Computed values

We ran HSE06-D3(BJ)//r2SCAN+rVV10 on the reaction C4H10O3P* + H2 → BuPO3H2 + H* at a full inhibitor layer of butylphosphonic acid (bound by BuPO3H2 + OH* → PC4H10O3* + H2O; 1.4 per nm²) on amorphous WO3 with 4.1 OH/nm² (model of the native oxide on W) (1.46 nm² cell) (remark: r2SCAN+rVV10 missed its lab check on layers' densities and losses; one patch of a glass that a learned potential made; other bonds change too) and found that its E(separated products) − E(separated reactants) is 2.29 eV and its E_des of the gaseous product is 1.35 eV.